compound, system, functional, remark, result
monoclinic (P21/c) Hf0.5Zr0.5O2 with Sc on 6.25% of the cation sites and compensating vacancies on 1.56% of the O sites, "clamped to the polar phase's (001) plane at -1% biaxial strain, in its own lowest orientation, one quasi-random Hf15Zr15Sc2O63 cell", r2SCAN+rVV10, not checked against measurements, theoretical E_gap (counting any defect levels) 4.00 eV
bare Cu(111), "In atom (in CH3In; bonded to C, and to 3 Cu of the surface) of reacted InMe3 (split into CH3In (on Cu) and 2 × CH3 (on Cu)), coverage 1.14 per nm²", RPBE ΔSCF on r2SCAN+rVV10 geometries, not checked against measurements; other products may be lower, "core-level In 3d5/2 binding-energy shift (relative to In bonded to 3 C in gaseous InMe3, after adding the adsorbate-free surface's work function) -1.67 eV"
an extra Sb atom in organosilicate glass (SiCOH) with two methyl groups to three Si, "charge 0, mean over cells' lowest sites", r²SCAN, not checked against measurements; the glass is a bond-switching model, solution energy referenced to bulk Sb 2.10 eV; E_sol (ref. free Sb atom) -0.44 eV
Al(C2H5)3Cl adsorbed on Al/Ir-terminated IrAl(110), -, rev-vdW-DF2, "a bond is so stretched that an adsorbate may be little more than its pieces; some starts fell apart, so it may be short-lived", "shortest Al-Ir distance (adsorbate Al, surface Ir) 2.54 Å; shortest Al(adsorbate)–Al(surface) bond length 2.89 Å; shortest C-Ir distance (adsorbate C, surface Ir) 2.27 Å; shortest C-Al distance (adsorbate C, surface Al) 2.46 Å; shortest H-Al distance (adsorbate H, surface Al) 1.96 Å; shortest Cl-Al distance (adsorbate Cl, surface Al) 2.61 Å"